Within LDA (VWN), MoGeSi (I4mm) (-1% biaxial strain in the (001) plane) is found to have a density of states N(E) averaged over approximately EF ± 0.2 eV of 0.147 states/eV per atom.

Within PBE+D3(BJ), W2SeTe3 (P-6m2) (ordered, space group P3m1, 15% unlike pairs) is found to have an electron effective mass of 0.45 m0.

V6BiSb (P-6m2) (+2% biaxial strain in the (11-20) plane) was studied in DFT (PBE), where its V/N equals 16.4 Å³ per atom.

Within r²SCAN+D3(BJ), MoWS3Se (Cm) is found to have an a-axis lattice constant of 12.67 Å, a b-axis lattice constant of 3.206 Å, a lattice constant c of 5.546 Å, a calculated density of 6.779 g/cc, a mean distance to the closest neighbouring atom of 2.419 Å and a lattice parameter β (conventional cell) of 98.34 degrees.

HfSiC2 (P63mc) (+1.6% biaxial strain in the (0001) plane, other dimensions held) was studied in DFT (PBEsol) (remark: doubtful), where its E(ε) − E(0) equals 7.783 meV atom⁻¹.

Within DFT (PBEsol), GaInCu2O4 (P-3m1) (+1.6% (10-10) biaxial strain) is found to have a calculated direct band gap of 0.678 eV.

Al2AsP (P3m1) (+1.5% (10-10) biaxial strain) was studied in GW (G₀W₀@PBE), where its calculated Eg equals 2.13 eV.

B3NPAs (P3m1) was studied in PET-OMAD-S (machine-learned potential), where its G_Hill equals 111.8 GPa, its VRH Young's modulus equals 277.1 GPa, its single-crystal elastic constant C11 equals 287.0 GPa, its single-crystal elastic constant C12 equals 130.3 GPa, its single-crystal elastic constant C13 equals 76.27 GPa and its single-crystal elastic constant C33 equals 466.2 GPa.